Calculated properties

| Crystal | Method | Result |
|---|---|---|
| Σ11 (332) coincidence site lattice (CSL) boundary in Cu | r2SCAN (CP2K, on a learned potential's structure, mesh ang: 27, transmission mesh ang: 130) | specific resistance 0.179 fΩ m² |
| antimony dopant replacing silicon at site 1 of atomic plane 2 (coordinated by 4 Si) at the interface between silicon and amorphous Ti0.50Si0.50, sample 14 | r2SCAN | volume added by the dopant 6.23 Å³; energy left once the dopant is taken out 0.00033 eV; volume change left once the dopant is taken out, in size 0.0089 Å³ |